Computed values

FeCuZnAl in P4mm, #99, P = 8 GPa by PW91 → total magnetic moment per atom 0.48 μB per atom
AgCrTe2 in R3m by HSE → total magnetic moment per atom 0.75 μB per atom
Mn2PtNi5 in P4/mmm, #123 by GGA-PBEsol → total magnetic moment per atom 1.18 μB per atom
RuCo in P3m1 by GGA-PBEsol → total magnetic moment per atom 0.65 μB per atom